C vacancy with added 4 H near the interface of nitrided SiO2 on the polar faces of 4H-SiC, 3.8 Å into the 4H-SiC from interface 1, the Si face, (0001), of 4H-SiC against nitrided SiO2; HSE06 (remark: one site in one model; shallow levels aren't counted); q(E$_{F}$ = E$_{VBM}$), 4H-SiC: 2 e; most stable charge state when E$_{F}$ lies at the CBM of 4H-SiC: 0.00 e